DFT results

Calculations on Hᵢ in rutile TiO₂ (space group P4₂/mnm, #136) (charge 0, spin 1/2, about C1 symmetry, nucleus: Ti with 6 O at 1.88 to 2.02 Å, 2.83 Å from the atom with the most spin) with DD-PBE0 on HSE06 geometries (remark: not checked against measurements) yield a quadrupole coupling eQVzz/h of ⁴⁷Ti of 24.3 MHz.